Relaxed structures from a DFT study of interstitial O at the Ga core of the Frank partial of vacancy type in GaAs (F-43m)

They can include metastable forms and reference structures, such as a clean host or a free molecule. Learned potentials proposed many of the starting structures, and made any amorphous part.

The defect in the dipole's cell (As308Ga308O), relaxed in r2SCAN:
617
Lattice="21.3215 -21.2769 -1.8854 20.0624 21.2769 1.9412 0 0 16.0337" pbc="T T T"
As 23.971 -11.873 0.049
Ga 26.289 -11.038 0.027
As 26.292 -8.581 0.031
Ga 28.539 -7.613 0.006
As 33.075 -7.458 0.028
Ga 7.863 -6.639 0.043
As 28.512 -5.205 0.024
Ga 24.003 -4.538 0.037
As 7.912 -4.17 0.032
Ga 30.555 -3.878 0.037
As 35.285 -3.735 0.047
Ga 10.275 -3.616 -0.032
Ga 3.355 -2.956 0.03
As 24.092 -2.107 0.034
As 3.5 -0.471 0.042
As 37.722 -0.354 0.047
As 19.112 -18.34 0.09
Ga 21.497 -17.577 0.093
As 21.586 -15.115 0.071
Ga 23.943 -14.336 0.059
Ga 16.951 -14.094 0.076
As 17.003 -11.631 0.069
Ga 19.348 -10.945 0.064
Ga 12.428 -10.4 0.076
As 19.378 -8.497 0.062
As 12.442 -7.946 0.088
Ga 21.699 -7.752 0.051
Ga 14.81 -7.388 0.058
Ga 35.277 -6.262 0.05
As 21.704 -5.308 0.051
As 14.84 -4.957 0.059
Ga 17.184 -4.327 0.064
Ga 37.644 -2.85 0.054
As 17.228 -1.909 0.084
Ga 29.549 -1.692 0.052
Ga 26.374 -1.257 0.051
Ga 19.536 -1.17 0.057
Ga 12.695 -0.592 0.095
Ga 14.954 2.117 0.216
As 12.599 1.738 0.872
Ga 9.475 7.567 1.784
As 7.362 6.184 1.937
As 14.096 7.652 1.923
As 9.535 10.026 1.874
As 16.31 11.025 1.949
Ga 11.688 11.33 1.909
Ga 27.461 -14.29 2.033
As 27.475 -11.789 2.038
Ga 29.689 -10.627 2.013
As 29.764 -8.164 2.026
Ga 25.151 -7.766 2.039
Ga 31.899 -6.793 2.035
As 25.149 -5.314 2.038
Ga 27.402 -4.368 2.018
As 31.899 -4.283 2.034
As 4.505 -3.836 2.032
Ga 6.893 -3.166 2.034
Ga 34.063 -2.935 2.044
As 20.651 -2.018 2.048
As 27.756 -1.952 2.04
Ga 22.945 -1.248 2.018
As 7.173 -0.652 2.023
As 34.089 -0.302 2.036
Ga 4.815 0.318 2.021
Ga 38.961 0.457 2.05
Ga 31.916 1.016 2.008
As 22.993 1.179 2.042
Ga 25.309 1.952 2.026
As 4.971 2.819 2.01
As 32.172 3.496 2.011
Ga 7.377 3.607 2.017
Ga 34.554 4.044 2.02
As 25.305 4.358 2.021
As 18.539 4.523 2.043
Ga 27.652 4.922 2.02
Ga 20.828 5.302 2.026
As 34.658 6.528 2.011
As 27.727 7.357 2.005
As 20.847 7.741 1.993
Ga 30.103 7.87 2.005
Ga 23.162 8.475 1.997
Ga 16.34 8.583 1.963
As 30.122 10.326 1.997
As 23.189 10.92 1.982
Ga 25.528 11.602 1.989
Ga 18.615 11.865 1.964
As 25.562 14.05 1.978
As 18.639 14.321 1.955
Ga 20.979 15.103 1.966
As 21.047 17.563 1.958
As 22.683 -18.406 2.102
Ga 17.946 -17.486 2.093
As 25.12 -15.147 2.066
As 18.068 -15.007 2.08
Ga 20.428 -14.275 2.077
As 20.481 -11.811 2.067
As 13.546 -11.33 2.07
Ga 22.817 -11.044 2.055
Ga 15.898 -10.713 2.072
As 22.841 -8.586 2.052
As 15.918 -8.263 2.073
As 8.956 -7.566 2.055
Ga 18.264 -7.622 2.065
Ga 11.305 -6.962 2.063
As 18.284 -5.186 2.068
As 11.32 -4.479 2.069
Ga 20.596 -4.455 2.053
Ga 13.728 -4.113 2.066
As 13.699 -1.718 2.074
Ga 16.075 -1.074 2.08
As 16.256 1.316 2.092
Ga 18.523 2.094 2.061
Ga 13.996 5.259 2.126
As 11.572 4.744 2.536
As 12.745 1.499 3.387
As 10.851 6.883 3.661
Ga 26.284 -1.237 3.921
Ga 12.9 8.275 3.903
As 12.895 10.707 3.92
As 15.151 14.249 3.942
As 17.507 17.599 3.947
As 19.976 20.877 3.948
Ga 26.279 -11.039 4.043
As 26.286 -8.578 4.045
As 12.445 -7.935 4.045
Ga 28.523 -7.578 4.022
As 33.083 -7.479 4.035
As 28.503 -5.174 4.029
Ga 23.99 -4.547 4.032
Ga 30.582 -3.899 4.041
As 35.289 -3.734 4.047
Ga 3.355 -2.959 4.028
As 24.031 -2.112 4.023
As 3.505 -0.476 4
Ga 1.167 0.398 3.995
Ga 35.378 0.523 4.036
As 30.621 0.575 4.037
As 26.408 1.138 4.041
Ga 21.863 2.016 4.046
Ga 15.042 2.111 4.028
As 8.555 2.614 4.045
As 35.627 3.057 4.03
Ga 3.752 3.652 3.995
As 28.746 4.107 4.041
As 21.918 4.451 4.037
Ga 31.131 4.494 4.027
Ga 24.227 5.185 4.044
Ga 17.434 5.346 4.045
As 31.212 6.948 4.014
Ga 33.578 7.488 4.018
As 24.275 7.617 4.002
As 17.441 7.779 3.987
Ga 26.614 8.271 3.988
Ga 19.737 8.585 3.998
As 26.642 10.706 3.987
As 19.75 11.033 3.975
Ga 29.014 11.251 4
Ga 15.133 11.771 3.952
Ga 22.077 11.794 3.983
As 22.121 14.251 3.973
Ga 24.474 14.968 3.983
Ga 17.469 15.129 3.956
Ga 19.875 18.4 3.957
As 19.112 -18.341 4.102
Ga 21.498 -17.582 4.106
As 21.584 -15.118 4.084
Ga 23.94 -14.341 4.073
Ga 16.955 -14.095 4.082
As 23.963 -11.877 4.062
As 17.004 -11.633 4.074
Ga 19.348 -10.948 4.071
Ga 12.435 -10.389 4.059
As 19.374 -8.499 4.068
Ga 21.696 -7.76 4.056
Ga 14.809 -7.368 4.084
Ga 7.856 -6.636 4.059
Ga 35.279 -6.264 4.057
As 21.694 -5.315 4.056
As 14.832 -4.932 4.093
Ga 17.182 -4.324 4.075
As 7.898 -4.163 4.063
Ga 37.646 -2.847 4.061
As 17.235 -1.905 4.066
Ga 19.546 -1.165 4.053
Ga 12.704 -0.786 4.135
As 37.723 -0.351 4.052
Ga 8.246 0.113 4.147
As 19.562 1.264 4.091
As 15.172 4.504 4.087
Ga 10.265 -3.641 4.176
Ga 29.799 -1.652 4.267
Ga 11.028 3.092 4.251
As 10.349 -1.222 4.815
Ga 28.63 1.813 4.802
Ga 9.56 7.325 5.786
As 9.6 9.874 5.831
As 7.349 6.147 5.9
As 13.996 7.523 5.938
Ga 11.69 11.302 5.922
Ga 27.495 -14.311 6.047
As 27.489 -11.804 6.036
Ga 29.717 -10.671 5.957
As 29.773 -8.192 6.003
Ga 31.904 -6.818 6.038
Ga 27.348 -4.527 6.045
As 31.921 -4.31 6.045
As 4.469 -3.85 6.041
As 27.181 -2.103 6.043
O 28.925 -1.484 6.046
As 34.149 -0.322 6.049
Ga 4.667 0.339 6.03
Ga 32.003 0.967 6.041
Ga 25.232 1.898 6.039
As 4.953 2.821 5.999
As 32.185 3.478 6.031
Ga 7.377 3.6 6.018
Ga 34.557 4.05 6.035
As 25.35 4.33 6.028
Ga 27.68 5.051 6.025
Ga 20.811 5.29 6.042
As 34.662 6.531 6.026
As 27.713 7.45 6.012
As 20.86 7.733 5.998
Ga 30.107 7.886 6.015
Ga 16.251 8.515 5.98
Ga 23.172 8.477 6.003
As 30.131 10.339 6.007
As 23.19 10.919 5.989
As 16.284 10.979 5.961
Ga 25.533 11.583 5.996
Ga 18.593 11.843 5.975
As 25.561 14.037 5.99
As 18.629 14.306 5.963
Ga 20.971 15.095 5.972
As 21.045 17.558 5.962
As 22.695 -18.405 6.114
Ga 17.942 -17.487 6.103
As 25.138 -15.148 6.075
As 18.061 -15.008 6.09
Ga 20.42 -14.28 6.086
As 20.47 -11.819 6.077
As 13.536 -11.31 6.078
Ga 22.803 -11.058 6.067
Ga 15.897 -10.726 6.079
As 22.816 -8.606 6.064
As 15.92 -8.282 6.076
Ga 25.121 -7.805 6.051
As 8.97 -7.573 6.061
Ga 18.264 -7.627 6.074
Ga 11.355 -7.09 6.077
As 25.08 -5.363 6.053
As 18.282 -5.193 6.076
As 11.406 -4.663 6.083
Ga 20.594 -4.461 6.065
Ga 13.741 -4.009 6.1
Ga 6.835 -3.166 6.064
Ga 34.082 -2.954 6.054
As 20.641 -2.027 6.067
As 13.85 -1.565 6.142
Ga 22.948 -1.257 6.054
Ga 16.198 -1.032 6.087
As 6.923 -0.636 6.083
Ga 38.969 0.455 6.059
As 22.946 1.168 6.05
As 16.057 1.37 6.134
Ga 18.39 2.109 6.079
As 18.51 4.535 6.07
Ga 13.9 5.075 6.072
As 12.109 3.433 6.384
As 10.379 -1.186 7.342
Ga 28.631 1.815 7.273
Ga 29.796 -1.654 7.825
As 10.707 6.861 7.843
Ga 12.833 8.199 7.935
As 12.877 10.66 7.934
Ga 26.291 -11.04 8.046
As 26.294 -8.581 8.049
Ga 28.546 -7.612 8.028
As 28.516 -5.197 8.046
As 7.913 -4.17 8.048
Ga 30.584 -3.901 8.05
Ga 10.276 -3.616 7.985
Ga 3.354 -2.956 8.047
Ga 8.332 0.209 7.963
Ga 1.165 0.399 8.035
As 30.62 0.575 8.043
As 26.409 1.144 8.038
As 8.586 2.822 8.045
As 35.625 3.053 8.041
Ga 3.771 3.653 8.005
As 28.745 4.114 8.015
As 21.926 4.448 8.04
Ga 31.132 4.496 8.03
Ga 24.232 5.184 8.014
As 31.212 6.951 8.022
Ga 33.574 7.502 8.025
As 24.273 7.616 8.012
As 17.449 7.779 7.981
Ga 26.612 8.268 8.032
Ga 19.743 8.582 7.991
As 26.639 10.702 8.012
As 19.75 11.03 7.98
Ga 29.009 11.249 8.01
Ga 15.112 11.756 7.956
Ga 22.075 11.79 7.99
As 15.145 14.243 7.951
As 22.112 14.245 7.98
Ga 24.46 14.957 7.987
Ga 17.466 15.128 7.963
As 17.508 17.6 7.955
Ga 19.881 18.403 7.965
As 20.001 20.88 7.956
As 19.112 -18.34 8.109
Ga 21.497 -17.578 8.111
As 21.586 -15.116 8.09
Ga 23.943 -14.337 8.077
Ga 16.95 -14.096 8.094
As 23.971 -11.874 8.067
As 17 -11.633 8.087
Ga 19.345 -10.949 8.082
Ga 12.428 -10.4 8.095
As 19.372 -8.5 8.08
As 12.443 -7.946 8.106
Ga 21.693 -7.759 8.072
As 33.078 -7.467 8.055
Ga 14.81 -7.388 8.076
Ga 7.863 -6.639 8.06
Ga 35.278 -6.263 8.068
As 21.691 -5.314 8.073
As 14.842 -4.957 8.078
Ga 23.987 -4.546 8.074
Ga 17.186 -4.327 8.084
As 35.288 -3.733 8.068
Ga 37.647 -2.849 8.073
As 24.029 -2.11 8.084
As 17.235 -1.909 8.105
Ga 19.547 -1.172 8.087
Ga 12.698 -0.593 8.111
As 3.5 -0.471 8.059
As 37.724 -0.352 8.067
Ga 35.378 0.52 8.062
As 19.569 1.259 8.053
Ga 21.868 2.014 8.058
As 15.113 4.521 8.116
Ga 17.389 5.349 8.079
Ga 26.28 -1.231 8.161
Ga 14.956 2.117 8.232
Ga 10.732 4.354 8.16
As 12.6 1.739 8.886
Ga 9.474 7.567 9.802
As 14.095 7.654 9.94
As 9.534 10.026 9.892
Ga 11.69 11.323 9.932
Ga 29.689 -10.627 10.032
Ga 27.402 -4.368 10.049
As 4.505 -3.836 10.049
As 27.758 -1.952 10.033
As 7.173 -0.652 10.039
Ga 4.815 0.318 10.037
As 4.971 2.82 10.027
Ga 7.377 3.608 10.034
Ga 34.554 4.044 10.044
As 25.305 4.358 10.042
Ga 27.652 4.923 10.037
Ga 20.828 5.302 10.042
As 7.361 6.184 9.955
As 34.657 6.528 10.031
As 27.727 7.357 10.021
As 20.847 7.741 10.009
Ga 30.103 7.871 10.027
Ga 23.163 8.476 10.013
Ga 16.339 8.583 9.979
As 30.122 10.326 10.017
As 23.189 10.92 9.998
As 16.309 11.025 9.966
Ga 25.528 11.602 10.005
Ga 18.614 11.865 9.98
As 25.562 14.05 9.994
As 18.639 14.322 9.971
Ga 20.978 15.103 9.982
As 21.046 17.564 9.975
As 22.684 -18.406 10.119
Ga 17.944 -17.488 10.112
As 25.121 -15.147 10.084
As 18.066 -15.009 10.098
Ga 20.426 -14.276 10.095
Ga 27.461 -14.29 10.052
As 20.48 -11.813 10.085
As 27.475 -11.789 10.057
As 13.545 -11.333 10.088
Ga 22.816 -11.044 10.073
Ga 15.897 -10.714 10.091
As 22.84 -8.586 10.071
As 15.917 -8.265 10.092
As 29.764 -8.164 10.051
Ga 25.15 -7.766 10.056
As 8.956 -7.564 10.072
Ga 18.264 -7.623 10.086
Ga 11.305 -6.961 10.081
Ga 31.899 -6.793 10.06
As 25.149 -5.314 10.061
As 18.284 -5.187 10.09
As 11.32 -4.478 10.086
Ga 20.596 -4.455 10.082
As 31.898 -4.283 10.061
Ga 13.728 -4.113 10.083
Ga 6.893 -3.165 10.05
Ga 34.063 -2.935 10.066
As 20.652 -2.018 10.091
As 13.699 -1.718 10.091
Ga 22.946 -1.248 10.093
Ga 16.075 -1.074 10.097
As 34.089 -0.302 10.062
Ga 38.961 0.456 10.07
Ga 31.917 1.018 10.071
As 22.994 1.179 10.063
As 16.256 1.316 10.108
Ga 25.31 1.952 10.055
Ga 18.523 2.094 10.079
As 32.172 3.497 10.05
As 18.54 4.524 10.059
Ga 13.996 5.261 10.143
As 11.571 4.745 10.553
As 12.745 1.5 11.402
As 10.851 6.883 11.679
Ga 12.9 8.275 11.923
As 12.895 10.707 11.943
Ga 28.514 -7.58 12.045
Ga 3.355 -2.96 12.045
Ga 29.548 -1.69 12.023
Ga 26.378 -1.261 12.032
As 3.506 -0.476 12.017
Ga 1.169 0.397 12.012
Ga 15.041 2.112 12.044
Ga 3.752 3.652 12.013
As 31.21 6.944 12.037
Ga 33.575 7.484 12.038
As 24.274 7.619 12.019
As 17.441 7.78 12.003
Ga 26.613 8.273 12.004
Ga 19.737 8.585 12.014
As 26.642 10.708 12.003
As 19.75 11.034 11.991
Ga 29.014 11.253 12.017
Ga 15.134 11.77 11.969
Ga 22.077 11.795 11.999
As 15.151 14.249 11.961
As 22.121 14.252 11.989
Ga 24.474 14.968 11.999
Ga 17.469 15.129 11.973
As 17.507 17.598 11.966
Ga 19.875 18.399 11.975
As 19.976 20.877 11.966
As 19.114 -18.342 12.119
Ga 21.499 -17.581 12.124
As 21.584 -15.118 12.102
Ga 23.939 -14.34 12.091
Ga 16.946 -14.104 12.099
As 23.963 -11.875 12.08
As 17.001 -11.639 12.092
Ga 26.276 -11.038 12.062
Ga 19.347 -10.949 12.089
Ga 12.434 -10.389 12.077
As 26.283 -8.578 12.063
As 19.378 -8.499 12.086
As 12.444 -7.935 12.062
Ga 21.701 -7.755 12.077
As 33.08 -7.471 12.062
Ga 14.808 -7.368 12.102
Ga 7.856 -6.635 12.076
Ga 35.279 -6.264 12.074
As 21.708 -5.311 12.079
As 28.499 -5.183 12.051
As 14.831 -4.932 12.111
Ga 24.007 -4.54 12.068
Ga 17.18 -4.324 12.095
As 7.897 -4.162 12.079
Ga 30.554 -3.875 12.054
As 35.285 -3.736 12.068
Ga 37.643 -2.849 12.08
As 24.095 -2.109 12.073
As 17.228 -1.905 12.087
Ga 19.536 -1.163 12.083
Ga 12.701 -0.785 12.15
As 37.721 -0.353 12.073
As 30.546 0.505 12.054
Ga 35.374 0.517 12.058
As 26.401 1.128 12.063
As 19.561 1.266 12.109
Ga 21.862 2.02 12.066
As 8.555 2.614 12.062
As 35.625 3.051 12.051
As 28.74 4.113 12.061
As 15.172 4.505 12.103
As 21.916 4.453 12.054
Ga 31.126 4.487 12.061
Ga 24.225 5.188 12.062
Ga 17.433 5.347 12.061
Ga 10.264 -3.64 12.192
Ga 8.245 0.113 12.164
Ga 11.028 3.092 12.266
As 10.347 -1.221 12.832
Ga 28.613 1.821 12.816
Ga 9.561 7.326 13.804
As 9.6 9.875 13.85
As 7.35 6.147 13.918
Ga 11.688 11.308 13.944
Ga 29.718 -10.666 13.973
As 29.775 -8.187 14.02
Ga 4.667 0.339 14.047
As 4.954 2.821 14.016
As 32.159 3.415 14.047
Ga 7.377 3.6 14.035
As 25.346 4.33 14.045
Ga 27.673 5.057 14.042
As 34.651 6.513 14.043
As 13.997 7.522 13.956
As 27.711 7.455 14.029
As 20.859 7.735 14.015
Ga 30.105 7.889 14.032
Ga 16.252 8.515 13.997
Ga 23.171 8.48 14.02
As 30.13 10.341 14.024
As 23.189 10.921 14.006
As 16.285 10.978 13.978
Ga 25.533 11.583 14.013
Ga 18.594 11.842 13.992
As 25.561 14.037 14.007
As 18.629 14.305 13.98
Ga 20.972 15.095 13.989
As 21.045 17.557 13.979
As 22.696 -18.405 14.131
Ga 17.942 -17.486 14.118
As 25.139 -15.147 14.092
As 18.063 -15.007 14.106
Ga 20.423 -14.274 14.102
Ga 27.496 -14.31 14.064
As 20.479 -11.81 14.094
As 27.49 -11.803 14.052
As 13.536 -11.312 14.094
Ga 22.813 -11.04 14.084
Ga 15.897 -10.727 14.095
As 22.841 -8.582 14.081
As 15.921 -8.283 14.093
Ga 25.149 -7.755 14.068
As 8.969 -7.571 14.077
Ga 18.265 -7.626 14.091
Ga 11.354 -7.09 14.093
Ga 31.893 -6.779 14.054
As 25.155 -5.305 14.07
As 18.285 -5.192 14.093
As 11.405 -4.663 14.1
Ga 20.598 -4.458 14.082
Ga 27.416 -4.368 14.062
As 31.887 -4.264 14.062
Ga 13.738 -4.009 14.117
As 4.469 -3.851 14.058
Ga 6.834 -3.166 14.081
Ga 34.072 -2.948 14.071
As 20.651 -2.024 14.083
As 27.749 -1.943 14.062
Ga 22.964 -1.259 14.071
Ga 16.188 -1.031 14.104
As 6.923 -0.636 14.1
As 34.134 -0.333 14.066
Ga 38.971 0.454 14.076
Ga 31.938 0.874 14.057
As 22.943 1.168 14.067
Ga 25.229 1.897 14.056
Ga 18.387 2.112 14.096
Ga 34.531 4.025 14.052
As 18.508 4.537 14.086
Ga 13.901 5.075 14.089
Ga 20.81 5.293 14.059
As 13.843 -1.565 14.159
As 16.055 1.371 14.15
As 12.109 3.434 14.399
Ga 28.613 1.822 15.292
As 10.377 -1.186 15.359
As 10.708 6.859 15.859
Ga 8.332 0.208 15.98
As 26.402 1.132 16.05
Ga 3.772 3.653 16.022
As 28.739 4.119 16.029
Ga 31.127 4.488 16.03
Ga 24.23 5.187 16.029
As 31.211 6.945 16.033
Ga 33.572 7.499 16.04
As 24.271 7.618 16.029
As 17.449 7.779 15.999
Ga 12.833 8.198 15.953
Ga 26.611 8.27 16.05
Ga 19.744 8.582 16.009
As 12.878 10.659 15.951
As 26.638 10.704 16.029
As 19.751 11.03 15.998
Ga 29.008 11.251 16.026
Ga 15.113 11.755 15.973
Ga 22.075 11.79 16.007
As 15.146 14.242 15.968
As 22.112 14.245 15.997
Ga 24.46 14.957 16.004
Ga 17.466 15.127 15.98
As 17.509 17.599 15.972
Ga 19.882 18.402 15.982
As 20.002 20.88 15.973
Ga 1.167 0.399 16.052
As 30.544 0.505 16.059
Ga 35.375 0.516 16.074
As 19.567 1.261 16.068
Ga 21.866 2.017 16.072
As 8.587 2.821 16.062
As 35.625 3.048 16.054
As 15.113 4.52 16.134
As 21.924 4.451 16.056
Ga 17.389 5.349 16.096
Ga 10.733 4.352 16.177
